At the r2SCAN meta-GGA level, Sm3BeCrS7 (P63) (at 600 K) shows a percentage ratio of third-order to harmonic forces under classical thermal sampling of 25, a percent 4-phonon contribution to τ⁻¹ of heat-carrying phonons of 8 and a 100 × κC/(κP + κC) of 20.

At the r2SCAN meta-GGA level, CuCaSF (No. 129) shows a max. polar LO freq. of 453 1/cm.